Q: What does DFT-r2SCAN give for the V(O)-C(O) associate in baddeleyite-type HfO2 (on the O site with 4 Hf neighbours at a mean 2.20 Å and the O site with 3 Hf neighbours at a mean 2.08 Å, net spin 1 μB at charge +3 and 0 μB at charge +2, in a metastable form at charge +3) (remark: it has rearranged away from the named sites; one charge is never the lowest (negative U); such energies were too low in their lab check)?
A: The vertical emission energy for radiative electron capture at charge state +3 is 2.36 eV and the vertical absorption energy for exciting an electron from the defect at charge +2 to the conduction band is 4.29 eV.